Q: What does HSE06 hybrid DFT give for the (100) surface plane of HgBa₂Sb₂ (space group Cmc2₁, no. 36) (7.3 Å film)?
A: The surface energy is 0.52 J/m2.

Task: estimate the optPBE-vdW result for the (112̄0) surface plane of Co₃Ru (space group P6̄m2, no. 187) (3.8 Å film) (remark: doubtful: it includes the strain energy of another functional's geometry).
Answer: surface energy 2.67 J/m2

Task: estimate the HISS result for the (100) surface plane of Zn₂HgMg₂Te₅ (space group Imm2, no. 44) (6.7 Å film) (remark: doubtful: it includes the strain energy of another functional's geometry).
Answer: surface energy 0.32 J/m2

Task: estimate the DFT (PBEsol) result for the (110) surface plane of SnAg₅Mg₄ (space group P4/mmm, no. 123) (4.8 Å film).
Answer: surface energy 0.78 J/m2